With DD-r2SCAN, we obtain for the complex formed by a substitutional titanium impurity at the hafnium site and a substitutional strontium impurity at the hafnium site in ordered Hf0.5Zr0.5O2 in #7 (an ordered alloy, in its lowest form at each charge) (remark: the pair may not be bound; the supercell may bias an open shell's anisotropy; not checked against measurements) a lowest principal value of the elastic dipole (positive if it expands the crystal) (charge -4, Fermi level at the valence band top) of 16.5 eV, a middle principal value of the elastic dipole (positive if it expands the crystal) (charge -4, Fermi level at the valence band top) of 30.5 eV and a highest principal value of the elastic dipole (positive if it expands the crystal) (charge -4, Fermi level at the valence band top) of 42.4 eV.

With DD-r2SCAN, we obtain for the complex formed by a substitutional yttrium impurity at the hafnium site and a substitutional magnesium impurity at the hafnium site in hafnium oxide in #29 (in its lowest form at each charge) (remark: the supercell may bias an open shell's anisotropy; not checked against measurements) a lowest principal value of the elastic dipole (positive if it expands the crystal) (charge 0) of -0.1 eV, a middle principal value of the elastic dipole (positive if it expands the crystal) (charge 0) of 13.8 eV and a highest principal value of the elastic dipole (positive if it expands the crystal) (charge 0) of 20.5 eV.

With DD-r2SCAN, we obtain for the complex formed by a substitutional titanium impurity at the aluminum site and a substitutional germanium impurity at the aluminum site in wurtzite aluminum nitride in #186 (in its lowest form at each charge) (remark: not checked against measurements) a lowest principal value of the elastic dipole (positive if it expands the crystal) (charge -1, Fermi level at the valence band top) of 7.1 eV, a middle principal value of the elastic dipole (positive if it expands the crystal) (charge -1, Fermi level at the valence band top) of 18.2 eV and a highest principal value of the elastic dipole (positive if it expands the crystal) (charge -1, Fermi level at the valence band top) of 22.7 eV.

With r²SCAN, we obtain for the complex formed by a substitutional phosphorus impurity at the carbon site and a substitutional beryllium impurity at the silicon site in 4H-silicon carbide (in its lowest form at each charge) (remark: not checked against measurements) a lowest principal value of the elastic dipole (positive if it expands the crystal) (charge -1, Fermi level at the valence band top) of 11.1 eV, a middle principal value of the elastic dipole (positive if it expands the crystal) (charge -1, Fermi level at the valence band top) of 12.2 eV and a highest principal value of the elastic dipole (positive if it expands the crystal) (charge -1, Fermi level at the valence band top) of 16.3 eV.

Calculations on a substitutional rhenium impurity at the aluminum site in alpha-alumina (in its lowest form at each charge) with HSE (remark: the supercell may bias an open shell's anisotropy; not checked against measurements) yield a lowest principal value of the elastic dipole (positive if it expands the crystal) (charge -1, Fermi level at the valence band top) of 10.5 eV, a middle principal value of the elastic dipole (positive if it expands the crystal) (charge -1, Fermi level at the valence band top) of 19.1 eV and a highest principal value of the elastic dipole (positive if it expands the crystal) (charge -1, Fermi level at the valence band top) of 19.9 eV.

With r²SCAN, we obtain for the complex formed by the potassium interstitial and a substitutional zirconium impurity at the silicon site in alpha-quartz silica (in its lowest form at each charge) (remark: depends on the cell's size; not checked against measurements) a lowest principal value of the elastic dipole (positive if it expands the crystal) (charge +1, Fermi level at the valence band top) of 4.2 eV, a middle principal value of the elastic dipole (positive if it expands the crystal) (charge +1, Fermi level at the valence band top) of 11.1 eV and a highest principal value of the elastic dipole (positive if it expands the crystal) (charge +1, Fermi level at the valence band top) of 19.7 eV.

With HSE, we obtain for the complex formed by the oxygen vacancy and a substitutional chlorine impurity at the oxygen site in rutile germanium dioxide in #136 (in the lowest form on its migration path) (remark: the pair may not be bound; a rival form or path lies close; not checked against measurements) a lowest principal value of the elastic dipole (positive if it expands the crystal) (charge +3, Fermi level at the valence band top) of 21.1 eV, a middle principal value of the elastic dipole (positive if it expands the crystal) (charge +3, Fermi level at the valence band top) of 26.7 eV and a highest principal value of the elastic dipole (positive if it expands the crystal) (charge +3, Fermi level at the valence band top) of 28.3 eV.

With HSE, we obtain for the complex formed by the oxygen vacancy and a substitutional phosphorus impurity at the silicon site in zirconium silicate in #141 (in its lowest form at each charge) (remark: the supercell may bias an open shell's anisotropy; not checked against measurements) a lowest principal value of the elastic dipole (positive if it expands the crystal) (charge 0) of -3.6 eV, a middle principal value of the elastic dipole (positive if it expands the crystal) (charge 0) of -0.6 eV and a highest principal value of the elastic dipole (positive if it expands the crystal) (charge 0) of 1.5 eV.

Calculations on the complex formed by a substitutional cadmium impurity at the gallium site and a substitutional cadmium impurity at the gallium site in cubic gallium phosphide (in its lowest form at each charge) with HSE (remark: the pair may not be bound; not checked against measurements) yield a lowest principal value of the elastic dipole (positive if it expands the crystal) (charge -2, Fermi level at the valence band top) of 9.5 eV, a middle principal value of the elastic dipole (positive if it expands the crystal) (charge -2, Fermi level at the valence band top) of 10.1 eV and a highest principal value of the elastic dipole (positive if it expands the crystal) (charge -2, Fermi level at the valence band top) of 10.7 eV.

With r²SCAN, we obtain for the chlorine interstitial in C-type yttrium oxide (in the lowest form on its migration path) (remark: a rival form or path lies close; not checked against measurements) a lowest principal value of the elastic dipole (positive if it expands the crystal) (charge +1, Fermi level at the valence band top) of 14.2 eV, a middle principal value of the elastic dipole (positive if it expands the crystal) (charge +1, Fermi level at the valence band top) of 18.2 eV and a highest principal value of the elastic dipole (positive if it expands the crystal) (charge +1, Fermi level at the valence band top) of 21.6 eV.

With HSE, we obtain for S on O's site next to a vacancy of O in HfSiO4 in I41/amd (in the lowest form on its migration path) (remark: not checked against measurements) a lowest principal value of the elastic dipole (positive if it expands the crystal) (charge +2, Fermi level at the valence band top) of 4.1 eV, a middle principal value of the elastic dipole (positive if it expands the crystal) (charge +2, Fermi level at the valence band top) of 13.1 eV and a highest principal value of the elastic dipole (positive if it expands the crystal) (charge +2, Fermi level at the valence band top) of 21.9 eV.

Calculations on sulfur on the zinc site in zinc-blende ZnS (in its lowest form at each charge) with DD-r2SCAN (remark: not checked against measurements) yield a lowest principal value of the elastic dipole (positive if it expands the crystal) (charge -1, Fermi level at the valence band top) of 3.5 eV, a middle principal value of the elastic dipole (positive if it expands the crystal) (charge -1, Fermi level at the valence band top) of 4.6 eV and a highest principal value of the elastic dipole (positive if it expands the crystal) (charge -1, Fermi level at the valence band top) of 8.8 eV.

With DD-r2SCAN, we obtain for a substitutional arsenic impurity at the selenium site in sphalerite zinc selenide (in its lowest form at each charge) (remark: the spin is unsure; not checked against measurements) a lowest principal value of the elastic dipole (positive if it expands the crystal) (charge +1, Fermi level at the valence band top) of 2.3 eV, a middle principal value of the elastic dipole (positive if it expands the crystal) (charge +1, Fermi level at the valence band top) of 9.3 eV and a highest principal value of the elastic dipole (positive if it expands the crystal) (charge +1, Fermi level at the valence band top) of 11.4 eV.

Calculations on the complex formed by a substitutional silicon impurity at the gallium site and a substitutional calcium impurity at the gallium site in β-gallium oxide (in its lowest form at each charge) with DD-r2SCAN (remark: the supercell may bias an open shell's anisotropy; not checked against measurements) yield a lowest principal value of the elastic dipole (positive if it expands the crystal) (charge +1, Fermi level at the valence band top) of 6.3 eV, a middle principal value of the elastic dipole (positive if it expands the crystal) (charge +1, Fermi level at the valence band top) of 10.4 eV and a highest principal value of the elastic dipole (positive if it expands the crystal) (charge +1, Fermi level at the valence band top) of 15.2 eV.

With GGA-PBEsol, we obtain for interstitial Cr in CaF2 in Fm-3m (in the lowest form on its migration path) (remark: the supercell may bias an open shell's anisotropy; not checked against measurements) a lowest principal value of the elastic dipole (positive if it expands the crystal) (charge +3, Fermi level at the valence band top) of 14.4 eV, a middle principal value of the elastic dipole (positive if it expands the crystal) (charge +3, Fermi level at the valence band top) of 20.0 eV and a highest principal value of the elastic dipole (positive if it expands the crystal) (charge +3, Fermi level at the valence band top) of 22.0 eV.

Calculations on Au on Si's site next to N on Si's site in diamond cubic Si in Fd-3m (in its lowest form at each charge) with HSE yield a lowest principal value of the elastic dipole (positive if it expands the crystal) (charge -1, Fermi level at the valence band top) of -18.5 eV, a middle principal value of the elastic dipole (positive if it expands the crystal) (charge -1, Fermi level at the valence band top) of -9.8 eV and a highest principal value of the elastic dipole (positive if it expands the crystal) (charge -1, Fermi level at the valence band top) of -4.6 eV.